First-principles data

Ga2O3 in the amorphous state, O atom (bonded to 3 Ga; 3.65 Å from the defect) at an O vacancy (charge +2; the missing O was bonded to 3 Ga; nearest metals Ga at 2.4 Å, Ga at 2.4 Å, Ga at 3.0 Å, Ga at 3.2 Å and Ga at 3.5 Å) / r²SCAN (remark: such values missed their lab check; a learned potential made the glass; includes a lasting rearrangement of the glass) / ¹⁷O quadrupolar coupling constant C_Q: 4.48 MHz / η (EFG): 0.68
amorphous indium zinc oxide with an atomic In:Zn ratio of 1:2, O atom (bonded to 2 In and 2 Zn; 3.56 Å from the defect) at an O vacancy holding one H (charge -1; as H on metal; the missing O was bonded to 2 In and 2 Zn; nearest metals Zn at 1.9 Å, Zn at 2.0 Å, In at 2.2 Å, In at 2.4 Å and Zn at 3.3 Å) / HSE06 on r2SCAN geometries (remark: such values missed their lab check; a learned potential made the glass; it may ionize in a larger cell; metals trap two of the electrons, and in HSE06 such forms are almost never as stable as charge +1) / ¹⁷O quadrupolar coupling constant C_Q: -2.21 MHz
amorphous indium zinc oxide with an atomic In:Zn ratio of 5:1, O atom (bonded to 3 In; 2.65 Å from the defect) at interstitial H (charge +1; as a hydroxyl; nearest metals In at 2.6 Å, In at 2.7 Å, In at 2.9 Å, In at 3.0 Å and In at 3.2 Å) / HSE06 on r2SCAN geometries (remark: such values missed their lab check; a learned potential made the glass) / ¹⁷O quadrupolar coupling constant C_Q: 5.43 MHz
amorphous phase of In-Ga-Zn-O with 10:1:1 cation stoichiometry, O atom (bonded to 4 In; 3.97 Å from the defect) at interstitial H (charge -1; as a hydroxyl; nearest metals In at 2.4 Å, In at 2.5 Å, In at 2.5 Å, In at 2.6 Å and In at 3.1 Å) / LAK on r2SCAN geometries (remark: such values missed their lab check; a learned potential made the glass; it may ionize in a larger cell; metals trap two of the electrons, and in HSE06 such forms are almost never as stable as charge +1; includes a lasting rearrangement of the glass) / ¹⁷O quadrupolar coupling constant C_Q: 3.37 MHz
amorphous indium zinc oxide with an atomic In:Zn ratio of 2:1, O atom (bonded to 3 In and 1 Zn at 1.91 to 2.27 Å), defect-free, quenched sample 2 / r²SCAN (remark: such values missed their lab check; a learned potential made the glass) / ¹⁷O quadrupolar coupling constant C_Q: -1.79 MHz / η (EFG): 0.64
amorphous phase of In-Ga-Zn-O with 4:2:3 cation stoichiometry, O atom (bonded to 1 In and 2 Ga; 3.50 Å from the defect) at an O vacancy holding two H (charge +2; as one H on metal and a hydroxyl; the missing O was bonded to 2 In and 2 Ga; nearest metals Ga at 1.8 Å, Ga at 2.2 Å, In at 2.4 Å, In at 2.5 Å and Zn at 3.5 Å) / HSE06 on r2SCAN geometries (remark: such values missed their lab check; a learned potential made the glass; the sign means little, as η is near 1) / ¹⁷O quadrupolar coupling constant C_Q: 4.36 MHz
amorphous In-Ga oxide (In:Ga = 1:1), O atom (bonded to 3 In and 1 Ga at 1.93 to 2.57 Å), defect-free, quenched sample 2 / r²SCAN (remark: such values missed their lab check; a learned potential made the glass) / ¹⁷O quadrupolar coupling constant C_Q: -2.75 MHz / η (EFG): 0.75
InGaZnO4 (amorphous, quench rate = 270 K/ps), O atom (of a hydroxyl; neighbours Ga at 1.92 Å (which has 4 O), Ga at 2.12 Å (5 O), Zn at 2.28 Å (5 O); H at 1.014 Å; 1.01 Å from the defect) at interstitial H (charge -1; as a hydroxyl; nearest metals Ga at 2.5 Å, Ga at 2.6 Å, Zn at 2.6 Å, In at 2.7 Å and Ga at 2.8 Å) / HSE06 on r2SCAN geometries (remark: such values missed their lab check; a learned potential made the glass; it may ionize in a larger cell; metals trap two of the electrons, and in HSE06 such forms are almost never as stable as charge +1; includes a lasting rearrangement of the glass; the sign means little, as η is near 1) / ¹⁷O quadrupolar coupling constant C_Q: 4.03 MHz / η (EFG): 0.86